{"formula": "tetragonal La2Ni3ZnAs4", "sg": "P-4m2, #115", "xc": "r²SCAN", "formation energy from the elements [eV per atom]": -0.87}
{"formula": "tetragonal Nb2MoRh", "sg": "P4/mmm, #123", "xc": "r²SCAN", "formation energy from the elements [eV per atom]": -0.26}
{"formula": "AgAlSi2O6", "sg": "C2/c", "xc": "r²SCAN", "formation energy from the elements [eV per atom]": -2.64}
{"formula": "monoclinic Ag2In2GeSe6", "sg": "Cc, #9", "xc": "r2SCAN+rVV10", "formation energy from the elements [eV per atom]": -0.45}
{"formula": "tetragonal LaAu5Zn", "sg": "I-4m2, #119", "xc": "r²SCAN", "formation energy from the elements [eV per atom]": -0.54}
{"formula": "monoclinic Ba2AuN2", "sg": "C2/c, #15", "xc": "r²SCAN", "formation energy from the elements [eV per atom]": -0.69}
{"formula": "cubic C8H24Cl6N2Re", "sg": "Fm-3m, #225", "xc": "r2SCAN+rVV10", "formation energy from the elements [eV per atom]": -0.36}
{"formula": "orthorhombic Cs2RbAlSb2", "sg": "Ibam, #72", "xc": "r2SCAN+rVV10", "formation energy from the elements [eV per atom]": -0.59}